Simulation summary

Compound & Space group & Theory & ΔE_f [eV/atom] \\
\hline
Ga5V11 & No. 97 & PBE & -0.11 \\